DFT results

TaRuPd2 (space group P4/mmm, No. 123), Hf-for-Ta substitution, 1 in 8 by vdW-DF3-opt1 -> average DOS within approximately ±0.4 eV of the Fermi level 0.700 states/eV per atom
1T-PtS2 (space group P-3m1) by rVV10 -> computed largest spacing between adjacent energy levels near the Fermi level 0.419 eV, computed ε(lowest unoccupied) − ε(highest occupied) 0.419 eV; vs experiment: band gap = 0.95 eV
Ti2Ga (space group I4/mmm, No. 139), Zr-for-Ti substitution, 1 in 18 by BEEF-vdW (remark: doubtful: it includes the strain energy of another functional's geometry) -> substitutional energy 0.26 eV
KGaSe2 (space group C2/c) by HSE -> closest atom–atom distance 2.424 Å
LaYIn6 (space group P4/mmm) by r²SCAN -> average DOS within approximately ±0.4 eV of the Fermi level 0.432 states/eV per atom
Sr4In2Au6Sn7Ge (space group I-42m, No. 121) by PET-OMAD-S (machine-learned potential) -> cell volume per atom 24.8 Å³/atom
BaMgAu (space group P-6m2, No. 187), neutral Au-on-Mg antisite, 24-atom cell, from the pure elements by PET-OMAD-S (machine-learned potential) -> defect formation energy -0.68 eV
Pd8AuSn6 (space group R-3), Pt substituting for Pd (12-fold site), 1 in 16 by PET-OMat-S (machine-learned potential) -> substitutional energy 0.27 eV
Ca6PdBi2 (space group P-62m), (10-10) surface, 7.2 Å film by r²SCAN -> work function φ 2.91 eV
(100)-oriented CaRuRhC2 surface (space group I-4m2, No. 119), 7.4 Å film by GGA-PBEsol -> work function φ 4.84 eV
(010)-oriented Cr2O3 surface (space group Immm, No. 71), 3.9 Å film by SOGGA (remark: not the ground state) -> largest single-site spin moment (m_max) 2.837 μB
T′-La2CuO4, Te-for-Cu substitution, 1 in 5 by HSE (remark: doubtful: the average over energy may be far from the value at the Fermi level itself, and can even change the other way) -> average DOS within approximately ±0.4 eV of the Fermi level 0.089 states/eV per atom
In4GaBAs6 (space group P1, No. 1), neutral In-site vacancy (site 2 of 4), 36-atom cell by LDA -> computed ε(lowest unoccupied) − ε(highest occupied) 0.000 eV
NaLa2TlTe4 (space group P2/m), Cd substituting for Tl, 1 in 4 by mBEEF -> largest single-site spin moment (m_max) 0.284 μB
anticotunnite Li2O by HSE -> computed minimum direct energy gap 7.512 eV
(11-20)-oriented PbSn2S3 surface (space group P-3m1, No. 164), 4.1 Å film by LDA (remark: doubtful: it includes the strain energy of another functional's geometry) -> surface formation energy 0.31 J/m^2